Formula & Symmetry & Method & Result \\
\hline
B2 ScRu & Pm-3m & r²SCAN+rVV10 & largest principal plasma frequency 7.70 eV; plasma frequency spread Δω$_{p}$ (max − min) 0.00 eV \\
BaTl$_{3}$ & #194 & r²SCAN+rVV10 & largest principal plasma frequency 4.83 eV; plasma frequency spread Δω$_{p}$ (max − min) 1.44 eV \\
L10 TiGa & P4/mmm & r²SCAN+rVV10 & largest principal plasma frequency 5.34 eV; plasma frequency spread Δω$_{p}$ (max − min) 0.86 eV \\
YZn$_{10}$Al$_{2}$ & #71 & r²SCAN+rVV10 & largest principal plasma frequency 6.16 eV; plasma frequency spread Δω$_{p}$ (max − min) 1.51 eV \\
ScHf$_{2}$Os$_{3}$Si$_{3}$ & #38 & r²SCAN+rVV10 & largest principal plasma frequency 6.39 eV; plasma frequency spread Δω$_{p}$ (max − min) 4.77 eV \\
Li$_{2}$Zn$_{5}$ & #191 & r²SCAN+rVV10 & largest principal plasma frequency 6.69 eV; plasma frequency spread Δω$_{p}$ (max − min) 0.07 eV \\
LiCaSi$_{2}$ & #62 & r²SCAN+rVV10 & largest principal plasma frequency 4.00 eV; plasma frequency spread Δω$_{p}$ (max − min) 1.87 eV \\
YTl6H & P4/nmm & r²SCAN+rVV10 & largest principal plasma frequency 5.49 eV; plasma frequency spread Δω$_{p}$ (max − min) 2.85 eV \\
Ta3Te2 & I4/mmm & r²SCAN+rVV10 & largest principal plasma frequency 5.08 eV; mean plasma frequency ω$_{p}$,∥ parallel to the layers 5.08 eV \\
Sc$_{2}$Nb$_{2}$C$_{3}$ & #166 & r²SCAN+rVV10 & largest principal plasma frequency 3.83 eV; plasma frequency spread Δω$_{p}$ (max − min) 1.64 eV \\
LuPb$_{2}$ & #139 & r²SCAN+rVV10 & largest principal plasma frequency 7.20 eV; plasma frequency spread Δω$_{p}$ (max − min) 0.95 eV \\
Ni2Bi6I3 & Imm2 & r²SCAN+rVV10 & largest principal plasma frequency 2.99 eV; plasma frequency spread Δω$_{p}$ (max − min) 1.30 eV \\